Simulation summary

amorphous InGaZnO4, Zn atom (bonded to 4 O; 3.91 Å from the defect) at an O vacancy holding one H (charge +1; as H on metal; the missing O was bonded to 1 In, 1 Ga and 1 Zn; nearest metals In at 1.9 Å, Ga at 2.3 Å, Zn at 2.4 Å, In at 2.8 Å and In at 3.4 Å) | LAK on r2SCAN geometries (remark: such values missed their lab check; a learned potential made the glass) | ⁶⁷Zn NMR quadrupolar coupling parameter C_Q: -14.8 MHz